Formula	Symmetry	System	Method	Result
Bi2S2Te	R3m	-	rev-vdW-DF2	elastic modulus C33 37.91 GPa; elastic modulus C44 21.64 GPa; polycrystalline Poisson's ratio ν (Hill average) 0.244; directionally averaged hole effective mass (harmonic mean) 0.677 mₑ
tin(II) bromide	P3̄m1	lattice fixed to that of GeBr₂	BEEF-vdW	elastic modulus C33 28.80 GPa; elastic modulus C44 6.40 GPa; polycrystalline Poisson's ratio ν (Hill average) 0.351
YInOS₂	P4/nmm	-	PBEsol	elastic modulus C33 138.7 GPa; elastic modulus C44 25.70 GPa; polycrystalline Poisson's ratio ν (Hill average) 0.299; polycrystalline longitudinal sound velocity 5.208 km s⁻¹; transverse sound velocity vt of the polycrystalline aggregate 2.786 km s⁻¹; Debye temperature derived from elastic moduli 348.4 K
Pb₄SnS₃Se₂	I4/mmm	-	N12	elastic modulus C33 121.2 GPa; elastic modulus C44 18.37 GPa; polycrystalline Poisson's ratio ν (Hill average) 0.260; polycrystalline longitudinal sound velocity 3.500 km s⁻¹; transverse sound velocity vt of the polycrystalline aggregate 1.992 km s⁻¹; Debye temperature derived from elastic moduli 219.9 K
Ti₄MoIr₃	I4/mmm	-	PBEsol	elastic modulus C33 402.9 GPa; elastic modulus C44 100.5 GPa; polycrystalline Poisson's ratio ν (Hill average) 0.342; polycrystalline longitudinal sound velocity 5.334 km s⁻¹; transverse sound velocity vt of the polycrystalline aggregate 2.612 km s⁻¹; Debye temperature derived from elastic moduli 357.0 K
Pd₃Tl₂SeS	R3m	-	PBEsol	elastic modulus C33 104.8 GPa; elastic modulus C44 17.74 GPa; polycrystalline Poisson's ratio ν (Hill average) 0.373; polycrystalline longitudinal sound velocity 3.054 km s⁻¹; transverse sound velocity vt of the polycrystalline aggregate 1.375 km s⁻¹; Debye temperature derived from elastic moduli 170.6 K
CaLa₂GeO₆	R3̄	-	HSE06	elastic modulus C33 216.6 GPa; elastic modulus C44 45.23 GPa; polycrystalline Poisson's ratio ν (Hill average) 0.311; polycrystalline longitudinal sound velocity 5.703 km s⁻¹; transverse sound velocity vt of the polycrystalline aggregate 2.986 km s⁻¹; Debye temperature derived from elastic moduli 421.7 K
Sc₄CoAu₂Ga	R3̄m	-	r2SCAN	elastic modulus C33 183.9 GPa; elastic modulus C44 34.42 GPa; polycrystalline Poisson's ratio ν (Hill average) 0.348; polycrystalline longitudinal sound velocity 4.455 km s⁻¹; transverse sound velocity vt of the polycrystalline aggregate 2.150 km s⁻¹; Debye temperature derived from elastic moduli 273.5 K
Ti₅Ru₄Al	P4/mmm	-	r2SCAN	elastic modulus C33 264.3 GPa; elastic modulus C44 98.65 GPa; polycrystalline Poisson's ratio ν (Hill average) 0.282; polycrystalline longitudinal sound velocity 6.609 km s⁻¹; transverse sound velocity vt of the polycrystalline aggregate 3.642 km s⁻¹; Debye temperature derived from elastic moduli 493.3 K
MgHfN₂	P3m1	-	PBEsol	elastic modulus C33 370.0 GPa; elastic modulus C44 24.71 GPa; polycrystalline Poisson's ratio ν (Hill average) 0.338; polycrystalline longitudinal sound velocity 5.905 km s⁻¹; transverse sound velocity vt of the polycrystalline aggregate 2.921 km s⁻¹; Debye temperature derived from elastic moduli 423.4 K
Hf₃ZrBi₂P₂	P3m1	-	r2SCAN	elastic modulus C33 200.3 GPa; elastic modulus C44 103.7 GPa; polycrystalline Poisson's ratio ν (Hill average) 0.256; polycrystalline longitudinal sound velocity 4.428 km s⁻¹; transverse sound velocity vt of the polycrystalline aggregate 2.538 km s⁻¹; Debye temperature derived from elastic moduli 302.1 K
germanium diselenide	P4₁2₁2	-	r2SCAN+rVV10	elastic modulus C33 27.96 GPa; elastic modulus C44 26.35 GPa; polycrystalline Poisson's ratio ν (Hill average) 0.243; polycrystalline longitudinal sound velocity 3.095 km s⁻¹; transverse sound velocity vt of the polycrystalline aggregate 1.802 km s⁻¹; Debye temperature derived from elastic moduli 199.2 K
In₆GaAs₇	R3	lattice fixed to that of In₆GaP₇	PBEsol	elastic modulus C33 143.9 GPa; elastic modulus C44 24.05 GPa; polycrystalline Poisson's ratio ν (Hill average) 0.364; polycrystalline longitudinal sound velocity 4.559 km s⁻¹; transverse sound velocity vt of the polycrystalline aggregate 2.110 km s⁻¹; Debye temperature derived from elastic moduli 243.5 K
TiCrN	P4/nmm	-	HSE06	elastic modulus C33 510.5 GPa; elastic modulus C44 149.9 GPa; polycrystalline Poisson's ratio ν (Hill average) 0.245; polycrystalline longitudinal sound velocity 9.235 km s⁻¹; transverse sound velocity vt of the polycrystalline aggregate 5.364 km s⁻¹; Debye temperature derived from elastic moduli 820.1 K
Sc₂AuIn	P4/mmm	-	HSE06	elastic modulus C33 99.10 GPa; elastic modulus C44 59.10 GPa
LiAgSO₄	I4̄	-	vdW-DF	elastic modulus C33 49.23 GPa; elastic modulus C44 10.46 GPa; polycrystalline Poisson's ratio ν (Hill average) 0.394; polycrystalline longitudinal sound velocity 4.061 km s⁻¹; transverse sound velocity vt of the polycrystalline aggregate 1.696 km s⁻¹; Debye temperature derived from elastic moduli 230.5 K